At the DFT (r2SCAN) level, NTi$_{3}$Zr (space group Cm) shows an incompressibility of 132 GPa.
According to DFT (r2SCAN), BiInTe (space group Pnma) has a volume per atom of 36.2 Å³/atom.
According to DFT (r2SCAN), the (10$\bar{1}$) surface plane of α-lanthanum metaborate has a semilocal electron affinity χ = E$_{vac}$ − E$_{C}$ of 1.44 eV and a depth of the valence band maximum below the vacuum level in semilocal DFT of 6.87 eV.
According to r²SCAN+rVV10, the (11$\bar{1}$) surface plane of LiNdS$_{2}$ (space group P2$_{1}$/c) has a surface energy of 0.71 J/m².
According to band alignment in G0W0 (on r²SCAN's bands), the (0001) surface plane of ZrMo$_{2}$O$_{8}$ (zirconium molybdate) (space group P$\bar{3}$m1) has an ionization energy (G0W0) of 10.28 eV and an E$_{vac}$ − E$_{CBM}$ (G0W0, most stable face) of 4.99 eV.
According to the study of doping limits (r²SCAN, against HSE06's band edges), Al$_{2}$BeN$_{4}$Si (space group I$\bar{4}$2m) has an n-type doping limit (E$_{CBM}$ − E$_{F}$) of 0.22 eV and an E$_{F}$ − E$_{V}$ at the p-type doping limit of 2.49 eV.
According to r²SCAN+rVV10, Dy$_{3}$N$_{4}$Zr (space group Cmmm) (remark: 4f moments left out) has a net spin moment of 0.00 μB/atom.
According to DFT (r2SCAN), BiGd$_{2}$N (space group P4/nmm) has an enthalpy of formation of -1.43 eV/atom.
At the hybrid DFT (HSE06) level, GaO$_{4}$ScZn (space group R3m) shows a computed minimum vertical gap between the valence and conduction bands of 4.21 eV and a computed band gap with SOC of 4.20 eV.
At the r²SCANh level, As$_{16}$Be$_{7}$PbSn$_{8}$ (space group I$\bar{4}$) shows an enthalpy of formation of -0.17 eV/atom.
At the DFT (r2SCAN) level, LaGe2 (space group Cmcm) shows a net spin moment of 0.00 μB/atom.
At the DFT (r2SCAN) level, a neutral oxygen vacancy defect in BaLaMgO$_{6}$Ru (space group I$\bar{4}$) shows a total magnetic moment change ΔM upon vacancy formation of 1.54 μB.
According to r²SCAN+U, the (11-1) surface of Sr16Ni15RhO48 (space group Cm) has a surface energy of 1.05 J/m².
At the DFT (r2SCAN) level, As$_{2}$CuGa$_{3}$Se$_{2}$ (space group P$\bar{4}$m2) shows a shear modulus μ of 39 GPa and a modulus of elasticity of 98 GPa.
According to DFT (r2SCAN), the (100) surface plane of Al$_{8}$AsIn$_{3}$Sb$_{12}$ (space group P1) (remark: may be polar) has a surface energy of 0.57 J/m².
According to hybrid DFT (HSE06), CaLaMgO$_{6}$Ta (space group P2$_{1}$) has a computed bandgap energy of 6.02 eV.